Simulation summary

[r2SCAN] diffusion of the Co self-interstitial along the coincidence interface of Si-terminated CoSi2(111) with Ti(0001), 7:12 coincidence cell, rotation angle 10.9°, Ti strained by -2.2% and -2.2% (remark: this method missed its lab check; an idealized interface; the host has moments that may be an artifact; the defect probably lies lower away from the interface; not relaxed in its magnetic state; the interface was relaxed in a higher electronic state): activation energy for migration along [1̄01] = 2.81 eV, activation energy for migration along [12̄1] = 2.81 eV, lowest activation energy for migration along the boundary minus that in the bulk = 0.11 eV, migration barrier in the easiest direction minus the bulk's, plus the segregation energy = 0.20 eV
[r2SCAN] Σ25 (430)[001] symmetric tilt grain boundary in diamond-cubic Ge (remark: may depend on the cell's size): nearest-neighbor Ge-Ge distance = 2.39 angstrom
[r2SCAN+rVV10] Cu(111) slab, initially bare, with I surface coverage of 1.5 atoms per square nanometre, reaction I(g) → I(surface), simulation cell with a 0.66 nm² cross-section parallel to the surface (remark: this method missed its lab check): average reaction energy from zero to this coverage = -3.10 eV
[r2SCAN-D4//ωB97X-D3(BJ)] gaseous SeH(CF3), name: hydrido(trifluoromethyl)selenium (remark: this method's mean absolute error is over its lab check's limit): IP_vert = 10.09 eV